First-principles data

We ran AM05 on CoZn (Pm-3m) and found that its ΔEf is 0.0 eV per atom.
We ran GGA-PBEsol on CaMg2Zn3 (P4/mmm) and found that its mean atomic volume is 19 Å³/atom.